Computed values

a-InGaZnO$_{4}$ obtained at a quenching rate of 270 K ps⁻¹, O atom (neighbours Ga at 1.84 Å (which has 2 O), Ga at 1.94 Å (5 O), In at 2.18 Å (6 O); 2.68 Å from the defect) at an O vacancy holding one H (charge 0; as H on metal; the missing O was bonded to 1 In, 1 Ga and 1 Zn; nearest metals Ga at 1.3 Å, Zn at 2.2 Å, In at 2.3 Å, In at 3.1 Å and Ga at 3.5 Å)
functional: LAK on r2SCAN geometries
remark: a learned potential made the glass; it may ionize in a larger cell; this form is never the stable one in HSE06
s-orbital spin population in the atom's PAW sphere: 0.005 electrons
p-orbital spin population in the atom's PAW sphere: 0.065 electrons